Calculated properties

| Formula | System | Functional | Remark | Result |
|---|---|---|---|---|
| amorphous InGaZnO4 (cooled at 270 K/ps) | Zn atom (bonded to 4 O; 3.79 Å from the defect) at an O vacancy (charge 0; the missing O was bonded to 2 In and 1 Ga; nearest metals In at 1.7 Å, In at 1.8 Å, Ga at 2.4 Å, Ga at 3.5 Å and In at 3.7 Å) | LAK on r²SCAN geometries | such values missed their lab check; a learned potential made the glass; includes a lasting rearrangement of the glass | ⁶⁷Zn NMR quadrupolar coupling parameter C_Q 21.1 MHz |
| amorphous InGaZnO_x (In/Ga/Zn molar ratio 1/1/4) | Zn atom (bonded to 4 O; 3.52 Å from the defect) at an O vacancy holding one H (charge +1; as H on metal; the missing O was bonded to 4 Zn; nearest metals Zn at 2.1 Å, Zn at 2.3 Å, Zn at 2.4 Å, Zn at 2.6 Å and Zn at 3.3 Å) | HSE06 on r²SCAN geometries | such values missed their lab check; a learned potential made the glass; includes a lasting rearrangement of the glass | ⁶⁷Zn NMR quadrupolar coupling parameter C_Q 26.8 MHz |
| amorphous InGaZnO_x (In/Ga/Zn molar ratio 5/1/6) | Zn atom (bonded to 4 O and 1 H; to 4 O without the defect; 1.71 Å from the defect) at interstitial H (charge -1; as H on metal; nearest metals Zn at 1.6 Å, Zn at 1.7 Å, In at 2.7 Å, In at 3.4 Å and Ga at 3.6 Å) | HSE06 on r²SCAN geometries | such values missed their lab check; a learned potential made the glass; usually not the lowest form at this charge; includes a lasting rearrangement of the glass | ⁶⁷Zn NMR quadrupolar coupling parameter C_Q 15.8 MHz |
| amorphous InGaZnO_x (In/Ga/Zn molar ratio 4/2/3) | Zn atom (bonded to 5 O; 3.73 Å from the defect) at an O vacancy holding one H (charge +1; as H on metal; the missing O was bonded to 2 In and 1 Zn; nearest metals In at 2.0 Å, Zn at 2.1 Å, In at 2.1 Å, Ga at 3.5 Å and In at 3.5 Å) | DFT-r2SCAN | such values missed their lab check; a learned potential made the glass | ⁶⁷Zn NMR quadrupolar coupling parameter C_Q 20.9 MHz; ηQ 0.14 |
| amorphous InGaZnO_x (In/Ga/Zn molar ratio 1/3/6) | Zn atom (bonded to 4 O; 3.75 Å from the defect) at an O vacancy holding one H (charge +1; as H on metal; the missing O was bonded to 2 Ga and 2 Zn; nearest metals Ga at 1.9 Å, Zn at 2.1 Å, Zn at 2.5 Å, Ga at 3.0 Å and Zn at 3.1 Å) | LAK on r²SCAN geometries | such values missed their lab check; a learned potential made the glass | ⁶⁷Zn NMR quadrupolar coupling parameter C_Q 26.1 MHz |
| amorphous In-Zn mixed oxide with a molar In-to-Zn ratio of 1:1 | Zn atom (bonded to 4 O; 2.89 Å from the defect) at an O vacancy holding one H (charge -1; as H on metal; the missing O was bonded to 1 In and 3 Zn; nearest metals Zn at 1.8 Å, Zn at 2.1 Å, In at 2.2 Å, Zn at 2.4 Å and Zn at 3.3 Å) | LAK on r²SCAN geometries | such values missed their lab check; a learned potential made the glass; it may ionize in a larger cell; metals trap two of the electrons, and in HSE06 such forms are almost never as stable as charge +1 | ⁶⁷Zn NMR quadrupolar coupling parameter C_Q 26.9 MHz |
| amorphous In-Zn mixed oxide with a molar In-to-Zn ratio of 2:1 | Zn atom (neighbours O at 1.92, 1.99 and 2.07 Å; H at 1.61 Å; nearest metal Zn at 2.74 Å; 1.61 Å from the defect) at interstitial H (charge -1; as H on metal; nearest metals Zn at 1.6 Å, Zn at 1.7 Å, In at 3.0 Å, Zn at 3.3 Å and In at 3.4 Å) | DFT-r2SCAN | such values missed their lab check; a learned potential made the glass; usually not the lowest form at this charge | ⁶⁷Zn NMR quadrupolar coupling parameter C_Q -22.6 MHz; ηQ 0.51 |
| amorphous InGaZnO_x (In/Ga/Zn molar ratio 1/2/1) | Zn atom (bonded to 4 O; 2.47 Å from the defect) at interstitial H (charge +1; as a hydroxyl; nearest metals Zn at 2.5 Å, Zn at 2.5 Å, Zn at 2.5 Å, Ga at 3.2 Å and Ga at 3.2 Å) | LAK on r²SCAN geometries | such values missed their lab check; a learned potential made the glass | ⁶⁷Zn NMR quadrupolar coupling parameter C_Q 24.7 MHz |
| amorphous InGaZnO_x (In/Ga/Zn molar ratio 1/1/2) | Zn atom (bonded to 4 O; 3.53 Å from the defect) at an O vacancy holding one H (charge +1; as H on metal; the missing O was bonded to 1 In, 1 Ga and 2 Zn; nearest metals Zn at 2.0 Å, Zn at 2.0 Å, In at 2.2 Å, Ga at 2.5 Å and Zn at 3.4 Å) | DFT-r2SCAN | such values missed their lab check; a learned potential made the glass | ⁶⁷Zn NMR quadrupolar coupling parameter C_Q 18.2 MHz; ηQ 0.37 |
| amorphous In-Zn oxide (In:Zn = 1:3) | Zn atom (bonded to 4 O; 3.67 Å from the defect) at interstitial H (charge -1; as H on metal; nearest metals Zn at 1.8 Å, Zn at 1.9 Å, In at 2.1 Å, Zn at 2.9 Å and Zn at 3.0 Å) | LAK on r²SCAN geometries | such values missed their lab check; a learned potential made the glass; usually not the lowest form at this charge | ⁶⁷Zn NMR quadrupolar coupling parameter C_Q 20.7 MHz |
| amorphous In-Zn mixed oxide with a molar In-to-Zn ratio of 5:1 | Zn atom (bonded to 4 O; 3.28 Å from the defect) at an O vacancy (charge 0; the missing O was bonded to 4 In; nearest metals In at 2.1 Å, In at 2.2 Å, In at 2.6 Å, In at 2.7 Å and Zn at 3.3 Å) | LAK on r²SCAN geometries | such values missed their lab check; a learned potential made the glass; the structure isn't a minimum in HSE06 | ⁶⁷Zn NMR quadrupolar coupling parameter C_Q -20.7 MHz |
| amorphous In-Zn mixed oxide with a molar In-to-Zn ratio of 1:5 | Zn atom (bonded to 4 O at 1.89 to 2.01 Å), quenched sample no. 2, free of defects | DFT-r2SCAN | such values missed their lab check; a learned potential made the glass | ⁶⁷Zn NMR quadrupolar coupling parameter C_Q -21.6 MHz; ηQ 0.25 |